Calculated properties

compound, symmetry, method, softest optical mode frequency at q = 0 (negative if unstable) [cm^-1]
CsY2TlSe4, P-6m2, SevenNet-l3i5 (machine-learned potential), 29.64